Simulation summary

Q: What does ωB97X-D3(BJ) give for gaseous Mo(O)HCl⁺ (quartet, rearranged, cation of: chlorohydridooxomolybdenum)?
A: The Hirshfeld spin population ρ_spin(H) is 0.01 and the Hirshfeld spin population ρ_spin(Cl) is 0.07.

Q: What does ωB97X-D3(BJ) give for gaseous SiHBr2I⁻ (doublet, anion of: dibromoiodosilane)?
A: The Hirshfeld spin population ρ_spin(H) is 0.02, the lowest Hirshfeld spin population among the bromine atoms is 0.07, the maximum Hirshfeld spin population ρs(Br) is 0.18 and the Hirshfeld spin population ρ_spin(I) is 0.27.